ZnMgGe2As4 in I-4 by DFT (PBEsol) => min. optical phonon freq. at Γ (imag. as negative) 61.09 cm^-1
ScAgCuCd in F-43m by SevenNet-l3i5 (machine-learned potential) (remark: without LO-TO splitting) => top zone-centre optical mode 174 cm^-1
GaPSSe3 in P1, +0.5% biaxial strain in the (001) plane by r2SCAN meta-GGA => E_strain 0.081 meV per atom, mean in-plane stress σ∥ (positive = tensile) 0.098 GPa
Pt5Ag in Cmmm by EAM (force field) => G_VRH 63.75 GPa, polycrystalline Young's modulus (Hill) 177.0 GPa, VRH Poisson's ratio 0.389, aggregate compressional wave velocity VP 4.191 km/s, transverse wave speed cT in a polycrystalline solid 1.789 km/s, ΘD (elastic) 243.8 K
GaNiAu2 in P4/mmm by DFT (PBEsol) => calculated density 14.74 g cm⁻³, average nearest-neighbour interatomic distance 2.710 Å, cell parameter a 4.028 Å, lattice constant c 3.627 Å, average nearest-neighbor distance at the 8-coordinate Au site 2.710 Å
Hg7S4Se3 in R3m by DFT (PBEsol) => atomic volume 26.8 Å³/atom
Mg5SSe4 in Immm by DFT (PBEsol) => min. optical phonon freq. at Γ (imag. as negative) 87.05 cm^-1, orientationally averaged electronic relative permittivity εr,∞ 6.399, average κL at 300 K 6.612 W m⁻¹ K⁻¹, average lattice thermal conductivity of the isotopically pure crystal at 300 K 6.720 W m⁻¹ K⁻¹, long-wavelength refractive index n∞ averaged over polarisation directions 2.530
InRh2Nb2 in I4/mmm by DFT (PBEsol) => atomic volume 16.5 Å³/atom
WS3 in P2_1/c by HSE06 hybrid DFT => computed electronic band gap 1.46 eV
enargite (Cu3AsS4), +0.5% biaxial strain in the (100) plane by rev-vdW-DF2 => electronic density of states near the Fermi level (within about 0.4 eV) 0.205 states/eV per atom
CNH6F in R3m, +1.5% biaxial strain in the (0001) plane, other dimensions held by HSE06+D3 => computed minimum direct band gap 8.399 eV, E_strain 0.323 meV per atom, mean in-plane stress σ∥ (positive = tensile) 0.989 GPa
Pd3CoFe2 in P2/m by PET-OMat-S (machine-learned potential) => ΔEf -0.03 eV/atom